Task: estimate the r2SCAN+rVV10//rev-vdW-DF2 result for Si2H6 adsorbed on Si-terminated tetragonal MoSi2(112) precovered with 3.6 (Cp) per nm² (1.65 nm² cell) (remark: the same calculation in rev-vdW-DF2 missed its lab check on clean surfaces; the search may have missed a lower arrangement of the layer).
Answer: adsorbate binding energy (negative = attractive) -0.33 eV

Q: What does RPBE//rev-vdW-DF2 give for AlI3(ads) → AlI2(ads) + I(ads) on θ-CuAl2(001) (Al termination, Cl precoverage 8.2 nm⁻²) (1.46 nm² cell) (remark: the surface itself rearranges; the layer rearranges into a higher form than its reference, and a lower one may exist; it binds differently on the clean surface; the clean surface's value is doubtful)?
A: The ΔETS relative to the clean surface (gas-phase reference for both) is 2.40 eV.

Task: estimate the CCSD(T)//ωB97X-D3(BJ) result for gaseous TaF5(NH3) (name: amminepentafluorotantalum) (remark: not checked against measurements).
Answer: IP_vert 13.75 eV, adiabatic ionization energy (AIE) with the cation as a loose complex of fragments 10.73 eV, adiabatic electron affinity 0.38 eV and anion VDE 1.18 eV

Q: What does BEEF-vdW on rev-vdW-DF2 geometries give for an ordered monolayer of the carboxylic acid C13H10O2 (R-COOH → RCOO* + ½ H2, R = biphenyl-4-yl) on Co(0001) (clean surface) (3.81 molecules per nm², 2 per cell) (remark: this kind of calculation missed its lab check; such changes were mostly too negative)?
A: The work-function modification Δϕ due to the coating is -1.42 eV.

Q: What does r2SCAN-D4/SMD//B3LYP-D4 give for the aqueous cleavage of the B-N bond of B(NH2)2-NHB(NH2)2 (a cluster model of boron nitride) by HF2⁻ (3 further explicit waters, etchant at 1 mol/L, associative path) (remark: this method missed its lab check; the change with temperature is unreliable)?
A: The log10 of the per-bond transition state theory rate in s⁻¹ at 80 °C in 1 M etchant is 3.5.

Q: What does DFT-HSE06 give for the Zn_{Al} defect in wurtzite aluminum nitride (space group P63mc) (charge +1, spin 1, about Cs symmetry, nucleus: N with 3 Al at 1.86 to 1.91 Å and 1 Zn at 1.92 Å, 3.27 Å from the atom with the most spin, mean of 2 alike)?
A: The net p-electron spin within the atom's projector augmented-wave sphere is 0.126 electrons.

Q: What does r2SCAN+rVV10 give for an N atom (in C3HCoNO4; bonded to H, O and Co, and to Si of the surface) of reacted Co(CO)3(NO) (turned into C3HCoNO4 (with H from the slab, on Si)) on Si(100)-(2×1) with every dimer capped by one OH and one H, the OH groups aligned on one side of the row (coverage 0.85 per nm²) (remark: the surface is metastable, as it has a lower form; other products may be lower)?
A: The bonded N–H distance is 1.02 Å, the bonded N–O distance is 1.43 Å, the bonded N–Co distance is 2.03 Å, the nitrogen–silicon bond distance to the surface is 1.79 Å and the height z (z = 0 at the top heavy atom of the adsorbate-free surface) is -0.4 Å.

Q: What does RPBE//rev-vdW-DF2 give for CH3CH2OH* → CH3CH2O* + H* on EtCp-precovered Ir(111) (1.9 EtCp/nm²) (1.61 nm² cell) (remark: it binds differently on the clean surface; the clean surface's cell may differ in width)?
A: The ΔETS relative to the clean surface (gas-phase reference for both) is 0.25 eV.

Task: estimate the ωB97M-V/SMD//B3LYP-D4 result for the aqueous-phase hydrolysis of the Zr-O linkage by water in the Zr(OH)3-OZr(OH)3 cluster representing ZrO2 (3 further explicit waters, in pure water, hydrolysis) (remark: this method missed its lab check; the change with temperature is unreliable; the metal has fewer neighbors than in many solids, so may react far more easily than its film; the metal may hold too few waters; ωB97M-V's barriers on metals are below measured ones; forms with a further bridge, which can be much lower, were left out).
Answer: ΔG‡ at 80 °C (maximum rise in G from the reactants or any prior minimum) 54.4 kJ/mol, log10 k (Eyring, per bond, k in s⁻¹, 80 °C, pure water) 4.8, ΔG‡ at 160 °C (maximum rise in G from the reactants or any prior minimum) 56.8 kJ/mol and log10 k (Eyring, per bond, k in s⁻¹, 160 °C, pure water) 6.1

Q: What does r2SCAN+rVV10 give for polar orthorhombic (Pca21) ZrO2 ((011) film at 0% biaxial strain, uniform polarization reversal through the tetragonal structure) (remark: not checked against measurements)?
A: The polarization switching barrier is 43.4 meV per formula unit, the half the switched polarization along c is 53.7 μC cm⁻² and the spontaneous polarization in the film thickness direction is 37.9 μC cm⁻².

Task: estimate the optB86b-vdW on r2SCAN geometries result for dissolved Bi in TiC (space group Fm-3m) (rich limits set by the pure elements or spontaneous vacancies, ignoring other compounds) (remark: the same calculation in r2SCAN missed its lab check; this route is in doubt).
Answer: equilibrium Ea for Ti-vacancy-assisted diffusion from the ground-state site, Ti-rich 8.88 eV and equilibrium activation energy for diffusion by the Ti vacancy mechanism, relative to its most stable site (C-rich limit) 6.64 eV

Q: What does r2SCAN+rVV10 give for initially bare Ag(111), after adsorbing 1.2 F per nm² (0.86 nm² cell)?
A: The mean atoms-in-molecules (AIM) charge on added F attached to 3 Ag in an fcc hollow is -0.72 e and the mean fluorine–silver bond length for added fluorine bound to 3 silver atoms in a face-centered cubic hollow site is 2.294 Å.

Task: estimate the HSE06 on r2SCAN geometries result for a Zn atom (bonded to 4 O at 1.93 to 2.02 Å) in non-crystalline Ga-Zn oxide of metal composition Ga:Zn = 2:1 (defect-free, quenched sample 3) (remark: such values missed their lab check; a learned potential made the glass).
Answer: C_Q(⁶⁷Zn) 23.8 MHz

Task: estimate the r2SCAN+rVV10 result for diamond(100)-(2×1), with one H on each dimer atom, after replacing 7.9 H per nm² by Cl (1.01 nm² cell).
Answer: mean Bader charge per added chlorine atom bonded to 1 C -0.26 e and ⟨d(Cl–C)⟩ for added Cl bonded to 1 C 1.789 Å

Q: What does PBEsol ΔSCF on r2SCAN+rVV10 geometries give for a surface Si atom (bonded to 3 N, and to C of the adsorbate; 0.2 Å below the adsorbate-free surface's top heavy atom) beside reacted Ta(NMe2)5 (split into C8H23N4Ta (on N and Si), H (on N) and C2H6N (on Si)) on clean β-Si3N4(0001) surface (coverage 0.67 per nm²) (remark: its lab check passed, but had no case like this; the surface is metastable, as it has a lower form; other products may be lower)?
A: The Si 2p3/2 BE (vs. E_vac of the adsorbate-free surface, one-point calibration to experiment) is 106.20 eV and the Si 2p3/2 binding energy shift relative to the substrate peak is -0.53 eV.

Q: What does r2SCAN+rVV10 give for an S atom (in F3S; bonded to 3 F, and to C of the surface) of reacted SF4 (split into CH3F3S (with CH3 from the slab, with no bond to the surface) and F (on Si)) on α-cristobalite SiO2(101) with OSiMe3 and OH coverages of 2.4 and 2.4 nm⁻² (coverage 0.61 per nm²) (remark: one of several forms of this termination; other products may be lower)?
A: The length of the shortest sulfur–fluorine bond is 1.59 Å, the S-F bond length (max) is 1.73 Å, the sulfur–carbon bond distance to the surface is 1.79 Å and the height z (z = 0 at the top heavy atom of the adsorbate-free surface) is 0.7 Å.

Q: What does r2SCAN ΔSCF on HSE06 geometries give for a Si atom (bonded to 3 O at 1.61 to 1.63 Å and 1 Si at 2.35 Å; 1.3 Å from the defect's centre; 4.8 Å into the amorphous SiO2 from the interface) at an O vacancy (charge 0; 4.4 Å into the amorphous SiO2 from the interface) in a stack of SiO2 on 4H-SiC(11-20) (remark: atoms' shifts narrowly missed their lab check; one small model of the interface; the frozen core made Si's shifts 12% too large in test molecules; includes this model's interface dipole)?
A: The Si 2p binding energy shift with respect to the average in the interior of defect-free 4H-SiC is 1.95 eV.

Q: What does DFT-HSE06 give for substitutional C on an O site with added F near the amorphous HfO2/amorphous InGaZnO4 interface (6.1 Å into the amorphous InGaZnO4 from interface 1) (remark: one site in one model; includes a wider rearrangement of the stack; an unsure charge correction; not checked against measurements)?
A: The energy of reaction for passivation, atoms referenced to F2 molecules, Fermi energy at midgap of a-InGaZnO4 (negative = exothermic) is -2.22 eV and the energy change on passivation from HF, evolving 1/2 H2, with the Fermi level at midgap of amorphous InGaZnO4 (exothermic < 0) is 0.69 eV.

Task: estimate the PBE0-D3(BJ)//ωB97X-D3(BJ) result for the reactant complex (RC) for MoO2Br2 + Si(NH2)4 → MoO2(NH2)Br + SiBr(NH2)3 in the gas phase (singlet; second reactant: a molecular model of an amino group; surface modeled: silicon nitride) (remark: not checked against measurements).
Answer: H_rel (298 K, separated reactants as zero) -104.4 kJ/mol

Task: estimate the HISS result for a-ZrO2/a-SiO2 interface with a nearby oxygen vacancy (0.3 Å into the amorphous SiO2 from interface 2, at a site bonded to 1 Si + 2 Zr) (remark: one site in one model; a metastable level in HSE06; the same calculation in HSE06 missed its lab check).
Answer: trap energy ET − EV for the +1/0 transition, with respect to the a-ZrO2 valence band 3.75 eV

Q: What does rev-vdW-DF2 with HSE06 band edges give for the P_{La} defect in cubic lanthana (on the 8a site with 6 O neighbours at a mean 2.45 Å, with the pure elements as reservoirs) (remark: not checked against measurements)?
A: The E_form (EF at midgap) is 4.65 eV and the favored charge state for the Fermi level at the gap center is 2 e.

Q: What does LAK on r2SCAN geometries give for an O atom (bonded to 1 In, 2 Ga and 1 Zn; 3.66 Å from the defect) at interstitial H (charge -1; as H on metal; nearest metals Zn at 1.8 Å, In at 2.0 Å, Zn at 2.6 Å, Ga at 2.8 Å and Ga at 2.9 Å) in amorphous InGaZnO_x (In/Ga/Zn molar ratio 1/3/2) (remark: such values missed their lab check; a learned potential made the glass; usually not the lowest form at this charge)?
A: The ¹⁷O C_Q is -2.09 MHz.

Q: What does HSE06 on r2SCAN geometries give for an O atom (bonded to 3 In at 2.07 to 2.14 Å) (the higher in coupling of 2 such) in non-crystalline In-Ga oxide of metal composition In:Ga = 3:1 (defect-free, quenched sample 5) (remark: such values missed their lab check; a learned potential made the glass)?
A: The ¹⁷O C_Q is 6.39 MHz.

Task: estimate the r2SCAN+rVV10 result for EtOH adsorbed on Cu(100), with half a layer of Cl in fourfold hollows (c(2×2)) (coverage 0.99 per nm², intact).
Answer: nearest nonbonded approach of adsorbate H to surface Cl 2.71 Å

Q: What does HSE06 on r2SCAN geometries give for a Ga atom (neighbours O at 1.81, 1.82, 1.84 and 1.92 Å; nearest metal Ga at 2.91 Å; 2.51 Å from the defect) at interstitial H (charge +1; as a hydroxyl; nearest metals Ga at 2.5 Å, In at 2.6 Å, Ga at 2.7 Å, Ga at 2.8 Å and In at 3.2 Å) in non-crystalline In-Ga oxide of metal composition In:Ga = 1:2 (remark: such values missed their lab check; a learned potential made the glass; the sign means little, as η is near 1)?
A: The ⁷¹Ga quadrupole coupling C_Q (eQV_zz/h) is -24.0 MHz and the EFG asymmetry parameter η is 0.94.

Task: estimate the DD-r2SCAN result for the Sc_{Ga} defect in CuAu-type In0.5Ga0.5As (an ordered alloy, in its lowest form at each charge) (remark: not checked against measurements).
Answer: P_min (q = 0), lowest principal value of the elastic dipole tensor Pij (P > 0 for expansion) 3.4 eV, median of the three elastic dipole tensor eigenvalues for the defect with charge 0 (positive when the crystal tends to expand) 5.4 eV and largest eigenvalue of the defect force-dipole tensor at charge 0 (positive when the defect expands the lattice) 5.4 eV

Q: What does transition-state theory with Eckart tunneling on ωB97M-V//ωB97X-D3(BJ) give for the gas-phase protolysis HfF4 + PH3 → Hf(PH2)F3 + HF (remark: this method missed its lab check on rates)?
A: The log₁₀ reaction probability per collision (100 °C, high-pressure limit) is -23.4, the log₁₀ reaction probability per collision (200 °C, high-pressure limit) is -19.2, the log₁₀ reaction probability per collision (300 °C, high-pressure limit) is -16.5 and the log₁₀ reaction probability per collision (400 °C, high-pressure limit) is -14.5.

Task: estimate the ωB97M-V/SMD//B3LYP-D4 result for the sixth intermediate in the aqueous cleavage of the Si-N bond of Si(NH2)3-N(SiH3)2 (a cluster model of silicon nitride) by water (helped by H3PO4) (3 further explicit waters, etchant at 1 mol/L, associative path; at this point: adduct).
Answer: WBI of the Si–N bond to the leaving group 0.45, partial charge on the central Si from IAO population analysis 1.72 e and IAO charge on the leaving N -1.10 e

Q: What does DFT-HSE06 give for an O-vacancy–Cl complex near the SiO2/Si0.75Ge0.25(001) interface (Si0.75Ge0.25 strained to Si) (0.3 Å into the Si0.75Ge0.25 from interface 1) (remark: one site in one model; not checked against measurements)?
A: The Cl binding energy at fixed charge state q = 0 (free-atom reference, positive = bound) is 2.12 eV, the Eb vs. free Cl atom (EF = EV of Si0.75Ge0.25, positive when bound) is 3.05 eV, the Eb vs. free Cl atom (EF = Ev + Eg/2 in Si0.75Ge0.25, > 0 if bound) is 2.60 eV and the energy cost of removing the bound Cl as a free atom with EF at the conduction band edge of Si0.75Ge0.25 is 2.25 eV.

Q: What does r2SCAN+rVV10 give for the band of the O-H stretch of hydrogen-bonded OH bonded to two Zn (the lower in wavenumber of 2 such; one mode per cell) at the reacting site after the step O-MoO2Cl* + H2O → O-MoO2(OH)* + HCl (earlier: MoO2Cl2 binds at O-H and loses Cl as HCl) on amorphous InGaZnO4 with 6.9 OH/nm² (1.2 nm² cell) (remark: such values missed their lab check in r2SCAN+rVV10; one small patch, and a learned potential made the glass; the product may have lower forms; rough for a hydrogen-bonded group)?
A: The anharmonic wavenumber estimated from a Morse potential is 3372 cm⁻¹.

Q: What does LAK on r2SCAN geometries give for an O atom (bonded to 4 Zn; 2.93 Å from the defect) at an O vacancy (charge +2; the missing O was bonded to 3 Zn; nearest metals Zn at 2.1 Å, Zn at 2.7 Å, Zn at 2.7 Å, Ga at 3.2 Å and Zn at 3.3 Å) in non-crystalline Ga-Zn oxide of metal composition Ga:Zn = 1:2 (remark: such values missed their lab check; a learned potential made the glass; includes a lasting rearrangement of the glass)?
A: The ¹⁷O C_Q is 2.07 MHz.

Q: What does harmonic transition-state theory on optB88-vdW//rev-vdW-DF2 give for the decomposition of surface-bound CHOH to surface-bound COH and H on Si-terminated ZrSi2(021) (c < a < b) (remark: the same calculation in rev-vdW-DF2 missed its lab check on barriers)?
A: The log10 k_fwd (s⁻¹) at 200 °C is 4.1, the log10 k_fwd (s⁻¹) at 300 °C is 5.6, the log10 k_fwd (s⁻¹) at 400 °C is 6.8 and the log10 of the reverse rate constant in s⁻¹ at 300 °C, per site at unit coverages is 4.9.